Computed values

Formula & Symmetry & Case & Method & Remark & Surface energy [J/m²] \\
\hline
AgAl & P63/m & (0001) surface, 9.4 Å film & HSE & doubtful: it includes the strain energy of another functional's geometry & 0.7 \\
TaIrZn2 & F-43m & (110) surface, 13.1 Å film & PET-MAD-S 1.6+D3(BJ) (machine-learned potential) & doubtful: the cells may differ in a second way, such as a distortion that only some of them made, so their differences needn't come from the stated change & 1.9 \\
FeIr2 & C2/m & (100) surface, 14.0 Å film & MACE-MPA-0 (machine-learned potential) & not the ground state & 2.9 \\
PdCoSb2 & P-3m1 & (10-10) facet, 13.7 Å thick layer & HSE & doubtful: it includes the strain energy of another functional's geometry & 0.9 \\
Ir2RhCo3 & P3m1 & (11-20) surface, 3.9 Å film & HSE & doubtful: it includes the strain energy of another functional's geometry & 2.4 \\
Ag3BrI2 & Imm2 & (010) surface, 13.5 Å film & PET-MAD-S 1.6 (machine-learned potential) & - & 0.1 \\
Cu3AsTe4 & Pmn21 & (1 1 0) facet, 10.9 Å thick layer & BEEF-vdW & doubtful: it includes the strain energy of another functional's geometry & 0.3 \\
ZrNiB4 & Cmmm & (110) surface, 11.2 Å film & PET-OMat-S (machine-learned potential) & - & 2.9 \\
La4ZnAl2 & R-3m & (10-11) surface, 4.5 Å film & r²SCAN & - & 0.9 \\
Ni4TaP2 & P42/mnm & (0 0 1) facet, 7.0 Å thick layer & GGA-PBEsol & - & 2.3 \\
Ni4Pt2Co3 & C2/m & (1 0 0) facet, 11.4 Å thick layer & HISS & doubtful: it includes the strain energy of another functional's geometry & 1.5 \\
NiNbSi & Pnma & (0 0 1) facet, 7.0 Å thick layer & GGA-PBEsol & - & 3.0 \\
MgCd2Hg2Se5 & I-4m2 & (100) surface, 4.3 Å film & HSE & doubtful: it includes the strain energy of another functional's geometry & 0.2 \\
TlHfSe2Cl & P21/m & (001) surface, 8.5 Å film & N12 & doubtful: it includes the strain energy of another functional's geometry & 0.0 \\
BiBaLi & P63/mmc & (11-20) facet, 9.9 Å thick layer & GGA-PBEsol & - & 0.6 \\
ScRuSi & P-62m & (10-10) surface, 17.8 Å film & r2SCAN+SOC & doubtful: it includes the strain energy of another functional's geometry & 2.3 \\
In3Au2IrY3 & P-62m & (10-10) facet, 13.2 Å thick layer & vdW-DF-C09 & doubtful: it includes the strain energy of another functional's geometry & 1.6 \\
TiHf2Mg2 & I4/mmm & (1 1 0) facet, 6.4 Å thick layer & r2SCAN+SOC & doubtful: it includes the strain energy of another functional's geometry & 1.6 \\
AgGdSi & P-62m & (10-10) facet, 18.1 Å thick layer & HSEsol & doubtful: it includes the strain energy of another functional's geometry & 1.6 \\
SnPtLu & P-62m & (10-10) facet, 12.8 Å thick layer & HISS & doubtful: it includes the strain energy of another functional's geometry & 1.5 \\
BiZrY & I4/mmm & (1 0 0) facet, 8.5 Å thick layer & optB86b-vdW & doubtful: it includes the strain energy of another functional's geometry & 1.4 \\
ZnPd2Fe & P4/mmm & (1 1 0) facet, 3.9 Å thick layer & HSE12s & doubtful: it includes the strain energy of another functional's geometry & 1.4 \\
tungsten digermanide (WGe2) & I4/mmm & (1 0 1) facet, 9.2 Å thick layer & DFT-LDA & doubtful: it includes the strain energy of another functional's geometry & 1.8 \\
ordered AlAs0.25Sb0.75 & P3m1 & (11-20) facet, 8.5 Å thick layer & HSE & - & 0.5 \\